Relaxed structures from a DFT study of the aqueous cleavage of the Sn-O bond of Sn(OH)3-OSn(OH)2CH3 (a cluster model of a tin-oxo resist) by HCl; 3 further explicit waters, its parts already together

They can include metastable forms and fragments. Learned potentials proposed many of the starting structures.

An intermediate (1 C, 1 Cl, 15 H, 9 O and 2 Sn atoms, singlet), relaxed in B3LYP-D4 in a continuum of water:
28
pbc="F F F"
C -0.484 1.267 3.967
Sn 0.343 0.371 2.234
O 2.333 0.397 2.044
O -0.133 -1.589 1.934
O -0.333 1.019 0.479
Sn 0.321 0.382 -1.324
O -0.323 -1.632 -0.681
O -1.846 0.526 -1.908
O 0.507 -0.525 -3.144
Cl 0.713 2.642 -2.164
O -2.795 1.915 0.129
O 2.24 0.053 -0.688
O 0.944 -3.13 -2.529
H -0.237 2.337 3.945
H -1.57 1.111 3.936
H -0.039 0.778 4.843
H 2.496 0.243 1.08
H 0.464 -2.201 2.394
H -0.22 -1.77 0.312
H -2.366 1.107 -1.277
H 1.129 -0.034 -3.705
H -2.007 0.852 -2.809
H -1.87 1.693 0.433
H 0.155 -2.353 -1.169
H -2.805 2.878 0.011
H 2.576 -0.788 -1.039
H 1.881 -3.318 -2.365
H 0.926 -2.228 -2.939

An intermediate (1 C, 1 Cl, 15 H, 9 O and 2 Sn atoms, singlet), relaxed in B3LYP-D4 in a continuum of water:
28
pbc="F F F"
C 2.043 -1.467 -2.696
Sn 0.982 -0.731 -1.018
O 1.437 -1.213 0.902
O 2.313 1.052 -0.68
O -0.531 0.506 -0.943
Sn -1.128 1.793 0.509
O -0.157 0.465 2.155
O -2.767 0.587 0.827
O -2.005 3.088 -0.8
Cl -1.783 3.219 2.435
O -2.273 -2.013 0.867
O 0.743 2.706 0.459
O -0.542 -2.393 -1.029
H 3.1 -1.203 -2.565
H 1.904 -2.554 -2.737
H 1.628 -0.983 -3.59
H 1.201 -2.133 1.105
H 3.126 0.88 -0.177
H 0.482 -0.215 1.772
H 1.776 1.769 -0.168
H -1.912 2.74 -1.701
H -2.461 -1.026 0.886
H -1.873 -2.212 1.727
H 0.364 0.992 2.783
H -3.268 0.878 1.605
H 1.008 3.053 1.325
H -1.221 -2.293 -0.276
H -0.185 -3.295 -0.978

An intermediate (1 C, 1 Cl, 15 H, 9 O and 2 Sn atoms, singlet), relaxed in B3LYP-D4 in a continuum of water:
28
pbc="F F F"
C -0.131 -3.079 -0.59
Sn -0.252 -1.337 0.63
O -0.903 0.257 1.733
O -1.943 -0.516 -0.744
O 1.028 0 -0.451
Sn 0.982 2.056 -1.074
O -1.036 1.802 -1.374
O 2.891 2.281 -0.404
O 0.811 4.05 -1.443
Cl 1.59 1.363 -3.365
O -2.017 -2.377 1.818
O 1.144 -1.778 2.056
O 0.294 2.395 1.011
H 0.386 -3.86 -0.017
H -1.148 -3.399 -0.854
H 0.437 -2.82 -1.493
H -1.855 0.406 1.627
H -2.083 -1.054 -1.54
H -1.314 2.154 -2.234
H 3.276 1.422 -0.166
H 1.689 4.453 -1.531
H 1.789 -0.47 -0.829
H -2.112 -2.068 2.735
H 1.038 2.558 1.615
H -1.947 -3.345 1.873
H 1.225 -1.065 2.709
H -1.644 0.405 -1.068
H -0.196 1.566 1.369

The reactants' complex (1 C, 1 Cl, 15 H, 9 O and 2 Sn atoms, singlet), relaxed in B3LYP-D4 in a continuum of water:
28
pbc="F F F"
C -0.246 -1.772 -3.276
Sn -0.626 -0.924 -1.372
O -0.87 -2.454 -0.008
O -0.43 1.195 -2.347
O 0.921 -0.222 -0.17
Sn 0.935 0.453 1.916
O -1.053 1.311 1.435
O -0.263 -1.362 2.203
O 0.499 0.936 3.826
Cl -0.45 3.635 -0.465
O -2.231 -0.088 -0.496
O 1.841 2.144 1.287
O 2.596 -0.622 2.31
H 0.702 -1.352 -3.635
H -0.185 -2.86 -3.15
H -1.078 -1.489 -3.935
H -0.535 -1.876 1.348
H 0.334 1.303 -2.939
H -0.941 2.161 0.923
H -1.072 -1.213 2.721
H 1.22 0.664 4.415
H -2.635 0.602 -1.048
H -0.302 -3.218 -0.195
H -1.598 0.744 0.808
H 1.507 0.382 -0.659
H 1.249 2.69 0.728
H -0.416 1.982 -1.733
H 3.128 -0.749 1.509
